First-principles data

the gas-phase oxidative addition MoCl4 + Cl2 → MoCl6 by transition-state theory with Eckart tunneling on CCSD(T)//ωB97X-D3(BJ) (remark: the same calculation in ωB97M-V missed its lab check on rates; needs a change of spin, so may be far slower; may be far slower at low pressure; a path in another spin may be far faster; its basis overbinds saddles with such heavy atoms, so the barrier is probably too low) -> log10 of the rate constant in cm³ molecule⁻¹ s⁻¹ (100 °C, triplet path, high-pressure limit) -26.3, log10 of the rate constant in cm³ molecule⁻¹ s⁻¹ (200 °C, triplet path, high-pressure limit) -23.6, log10 of the rate constant in cm³ molecule⁻¹ s⁻¹ (300 °C, triplet path, high-pressure limit) -21.7, log10 of the rate constant in cm³ molecule⁻¹ s⁻¹ (400 °C, triplet path, high-pressure limit) -20.4